Cl-terminated Si₀.₅Ge₀.₅(100)-(2×1) with one Cl per dimer atom, etch step (*Si)GeCl3 + *Ge-Cl → *Si + *Ge + GeCl4(g) (GeCl4 leaving, with a neighbour's Cl; once the site has reacted with 2 Cl2), at the Ge that starts bonded to Cl at 2.18, Cl at 2.18, Cl at 2.19, Cl at 2.78 and Si at 2.53 Å, whose 2.53 Å bond breaks, 1.22 nm² cell / r²SCAN+rVV10 (remark: includes the strain of a crowded layer; one random arrangement of the alloy; the saddle covers only a later part of the step) / Ge-Cl distance at the transition state (a bond that the reaction forms) 2.59 Å / germanium–chlorine separation in the transition state for the bond that breaks 2.41 Å / germanium–silicon separation in the transition state for the bond that breaks 5.50 Å